{"compound": "Ba₂Pt₆GeAs", "space_group": "#166", "method": "PET-MAD-S 1.6 (machine-learned potential)", "lowest zone-centre optic mode frequency (negative when imaginary) [cm-1]": 44.72}
{"compound": "Mg₂Ni₃B", "space_group": "#166", "system": "gold substitutional on nickel, 1/12 substitution", "method": "DFT-r2SCAN", "lattice parameter a [Å]": 4.881, "c-axis length [Å]": 10.33, "⟨d⟩ from the doped site to its 12 NNs [Å]": 2.615, "relative change in mean atomic volume [%]": 3.330}
{"compound": "MgMnP", "space_group": "#129", "system": "(100) slab, film thickness 9.3 Å", "method": "DFT-HSE06", "WF [eV]": 4.19}
{"compound": "MgZnPb₆S₆Se₂", "space_group": "#44", "method": "DFT-r2SCAN", "remark": "doubtful: the cell and its end members may not have kept one structure", "formation energy referenced to the Amm2 phases of MgPb₃S₃Se and ZnPb₃S₃Se [meV per atom]": 0.385}
{"compound": "lanthanum(III) tungstate (La₂W₃O₁₂)", "space_group": "#15", "system": "copper substitutional on tungsten (4-fold site), 1/6 substitution", "method": "DFT-PBEsol", "remark": "doubtful", "theoretical widest DOS gap near the Fermi level E_F [eV]": 1.368}
{"compound": "BaCaMnTe₃", "space_group": "#63", "system": "arsenic substitutional on tellurium (6-fold site), 1/18 substitution", "method": "DFT-HSE06", "remark": "not the ground state", "theoretical widest DOS gap near the Fermi level E_F [eV]": 1.471, "total magnetic moment per cell [Bohr magnetons]": 29, "maximum local spin moment [Bohr magnetons]": 4.428}
{"compound": "La4Ir4Zn3Pd", "space_group": "P2/m", "method": "DFT-r2SCAN", "DOS near E_F (about ±0.4 eV) [states/eV per atom]": 0.562, "arithmetic mean of the Voigt and Reuss shear moduli [GPa]": 35.03, "Young's modulus E in the Hill approximation [GPa]": 96.11, "formation energy referenced to the Imma phases of LaIrPd and LaIrZn [meV per atom]": -32.84, "VRH Poisson's ratio": 0.372, "polycrystalline longitudinal sound velocity [km/s]": 3.827}
{"compound": "Ba₅Mg", "space_group": "#123", "system": "(110) slab, film thickness 9.2 Å", "method": "PET-MAD-S 1.6 (machine-learned potential)", "γ_surf [J m⁻²]": 0.32}